Simulation summary

Q: What does optPBE-vdW give for a (100)-oriented surface of Co3W [I4/mmm] (8.9 Å thick layer)?
A: The workfunction is 4.98 eV.

Q: What does SevenNet-l3i5 (machine-learned potential) give for Ta4WCr [P4/mmm]?
A: The Hill shear modulus is 36.76 GPa, the polycrystalline Young's modulus (Hill) is 104.3 GPa, the c11 is 276.2 GPa, the c12 is 183.2 GPa, the c13 is 185.9 GPa and the c33 is 265.8 GPa.

Task: estimate the DFT-PBEsol result for Nb5Ta2 [I4/mmm].
Answer: calculated Eg 0.00 eV

Q: What does DFT (r2SCAN) give for a (100)-oriented surface of Co4Ni3 [Immm] (4.9 Å thick layer)?
A: The γ_surf is 2.54 J m⁻².

Task: estimate the HSE06+D3(BJ) result for Zr3PTe14 [P1] (close pair).
Answer: calculated energy gap between occupied and unoccupied states 0.000 eV

Q: What does SevenNet-0 (machine-learned potential) give for Ba5SrLa2In8 [I4/mmm] (remark: doubtful: the cell and its end members may not have kept one structure)?
A: The mixing energy relative to Sr3LaIn4 and Ba3LaIn4 in the P4/mmm structure is -0.887 meV per atom.

Task: estimate the hybrid DFT (HSE06) result for the (010) surface of Ca2Ni [Pnma] (7.9 Å film).
Answer: calculated Eg 0.00 eV

Q: What does DFT (r2SCAN) give for a Co(Rh) center (12-fold site) in CuGa4Rh3 [C2/m] (1/12 substitution)?
A: The unit-cell edge length a is 5.686 Å, the lattice parameter b is 5.681 Å, the c-axis lattice parameter is 7.251 Å, the average distance from the dopant site to its 12 nearest neighbors is 2.643 Å and the lattice volume change on a per-atom basis is -0.984 %.

Task: estimate the MGGAC result for a neutral Sb vacancy in a sheet of SbAsO3 (30-atom cell).
Answer: total spin moment ms of the cell 1 Bohr magnetons and largest on-site spin moment 0.250 Bohr magnetons

Q: What does DFT-PBEsol give for KAlSe2 [C2/c]?
A: The E_f is -1.10 eV/atom.

Task: estimate the r2SCAN+D4 result for ordered AlP0.4As0.6 [C2].
Answer: calculated Eg 1.80 eV

Q: What does MEAM (force field) give for Co4FeMn3 [Pmm2]?
A: The mean atomic volume is 11.6 Å^3/atom.

Q: What does hybrid DFT (HSE06) give for the (110) surface of K2Pd3Se4 [Fmmm] (5.5 Å film) (remark: doubtful: it includes the strain energy of another functional's geometry)?
A: The γ_surf is 0.64 J m⁻².

Task: estimate the hybrid DFT (HSE06) result for a Se(Br) center in Br6Li2SbTl [R-3] (1/18 substitution).
Answer: calculated largest gap near EF 2.695 eV and calculated energy gap between occupied and unoccupied states 0.000 eV

Task: estimate the DFT-PBEsol result for a (100)-oriented surface of AgAsLi2S4 [I-42m] (11.1 Å thick layer).
Answer: γ_surf 0.49 J m⁻²

Task: estimate the DFT-PBEsol result for a neutral Ca vacancy (14-fold site) in CaPt3B [P-31m] (30-atom cell, from the pure elements).
Answer: E_form 1.48 eV